crystal  symmetry  functional  electron effective mass [electron masses]
orthorhombic Cs₂H₂FBr₃  Fmm2, #42  vdW-DF3-opt2  0.39